First-principles data

* Pb₃SnSe₂Te₂ (space group P4mm): GGA-PBEsol formation energy -0.40 eV/atom
* NbWMo₂Co₁₂ (space group P6̄m2): GGA-PBEsol formation energy -0.15 eV/atom
* NbMoB₂ (space group Amm2): OFR2 formation energy -0.68 eV/atom
* Mn₅Fe₂Pt₇ (space group P4/mmm): mBEEF (remark: not the ground state; doubtful: it includes the strain energy of another functional's geometry) formation energy -0.53 eV/atom
* C₁₀H₆Cl₂AgI₄N₂ (space group P1̄): HSE06+D3(BJ) (remark: doubtful: it includes the strain energy of another functional's geometry) formation energy 0.02 eV/atom
* MgCd2Zn2O5 (space group P1), P1 order: r²SCAN formation energy -1.69 eV/atom
* Hf₂Al (space group I4/mmm): HSE formation energy -0.30 eV/atom
* LaCoGe₆ (space group P4/mmm): BEEF-vdW formation energy -0.13 eV/atom
* Zr₄Ti₃Al₅V₄ (space group I4mm): r²SCAN (remark: doubtful: it includes the strain energy of another functional's geometry) formation energy -0.21 eV/atom
* ordered CsZn₁.₅Cd₂.₅PAs₂ (space group Fmm2): HSE formation energy -0.31 eV/atom
* Pt₃AgCu₂Al₂ (space group Pmmm): DFT-LDA formation energy -0.55 eV/atom
* Ga4Al3N3As4 (space group Imm2): DFT-LDA (remark: doubtful: it includes the strain energy of another functional's geometry) formation energy -0.48 eV/atom
* Ni3Au2AgSb2 (space group Amm2): GGA-PBEsol formation energy 0.06 eV/atom
* double perovskite Cs2CuBiCl6 (space group Fm-3m): r²SCAN formation energy -1.54 eV/atom
* Au₂GeS₃ (space group Imm2): GGA-PBEsol formation energy -0.06 eV/atom
* Sc₃Au₂Ag (space group P4/mmm): mBEEF formation energy -0.81 eV/atom